First-principles data

Formula & Space group & System & Theory & Remark & Largest shift of a host atom [Å] \\
\hline
Mg₂CdZn₄O₇ & Cm, No. 8 & neutral fluorine interstitial (Fᵢ), periodic cell with 28 atoms & r2SCAN & - & 0.254 \\
zirconium trialuminide & C2/m, No. 12 & neutral hydrogen interstitial (Hᵢ), periodic cell with 32 atoms & r2SCAN & - & 0.070 \\
MgTa₃Fe₈ & P3m1, No. 156 & neutral vacant iron site (Va_Fe) (site 2 of 4), periodic cell with 36 atoms & r2SCAN & - & 0.106 \\
Hf3Si3N8 & C2 & neutral N vacancy (site 3 of 4), 28-atom cell & r2SCAN & - & 0.223 \\
FeBi₂F₈ & C2/m, No. 12 & neutral interstitial bismuth (Biᵢ), periodic cell with 33 atoms & r2SCAN & - & 2.020 \\
Sr₄RuFeO₈ & Cmmm, No. 65 & neutral interstitial strontium (Srᵢ), periodic cell with 28 atoms & r2SCAN & - & 0.502 \\
V₂Te₃ & R-3c, No. 167 & neutral interstitial tellurium (Teᵢ), periodic cell with 30 atoms & PBEsol & - & 1.005 \\
CaCoTeO₆ & P312, No. 149 & neutral lithium interstitial (Liᵢ), periodic cell with 27 atoms & r2SCAN & - & 0.137 \\
Zn₃Al₂Zr₃N₈ & Cm, No. 8 & neutral interstitial zinc (Znᵢ), periodic cell with 32 atoms & r2SCAN & doubtful: the result may have an error that comes from the set-up or the analysis & 1.960 \\
ordered Ta₀.₂₅Nb₀.₇₅As₀.₁₂₅P₀.₈₇₅ & Pm, No. 6 & neutral interstitial niobium (Nbᵢ), periodic cell with 32 atoms & r2SCAN & - & 1.593 \\
Zr₄FeGa & P4/mcc, No. 124 & neutral carbon interstitial (Cᵢ), periodic cell with 24 atoms & r2SCAN & - & 0.563 \\
Ta2PtAl3 & R-3m & neutral N interstitial, 24-atom cell & r2SCAN & - & 0.242 \\